Computed values

When S on Si's site with added H near the interface of Si3N4 on Si(001) (3.3 Å into the Si from interface 1) is calculated with HSE06 (remark: one site in one model), the net spin polarization N↑ − N↓ in charge state +1 is 0.00 μB. When Ir on Ge's site in diamond-cubic Ge (Fd-3m) (charge -1, no free-carrier scattering, 1e20 defects/cm³, 300 K, relaxation-time approximation) is calculated with PBEsol (partly with r2SCAN force constants) + T-matrix and Boltzmann transport (remark: the same calculation in r2SCAN missed its lab check on dopants that give free carriers; rough, as its electronic state depends on the k-points; the host's gap nearly or wholly closes in this functional; the force constants are rough; sensitive to a small gap between the defect's levels), the 50% accumulation frequency of the lattice thermal conductivity is 2.2 THz and the phonon mean free path Λ corresponding to a normalized cumulative thermal conductivity of 50% is 53 nm.